DFT results

Crystal; Theory; Result
oxygen-bridged dimer H2N–Si–O–Si(NH)–Cl at an applied strain of +0.5%; PBE; "strain and crowding energy 0.75 eV per dimer; ionisation energy 4.66 eV"
surface of HO–Si–O–Si(O)–OH dimers; PBE; strain and crowding energy 0.22 eV per dimer
F–Si(O)–CH2–Si–F surface dimer; PBE; "strain and crowding energy 0.98 eV per dimer; ionisation energy 5.47 eV"
HO–Si–S–Si(CH2)–OH dimers at +0.5% strain; PBE; "strain and crowding energy 1.41 eV per dimer; ionisation energy 4.77 eV"
surface with H–Si(O)–Si–F dimers under +0.5% strain; PBE; "strain and crowding energy 1.19 eV per dimer; ionisation energy 5.63 eV"
H2P–Si–Si(O)–Br dimers at +1% strain; PBE; "strain and crowding energy 0.85 eV per dimer; ionisation energy 5.21 eV"
HO–Si–CH2–Si(O)–CH3 surface dimer under +1.5% strain; PBE; "strain and crowding energy 0.95 eV per dimer; ionisation energy 4.35 eV"
HO–Si–NH–Si–NH2 dimers; PBE; strain and crowding energy -0.06 eV per dimer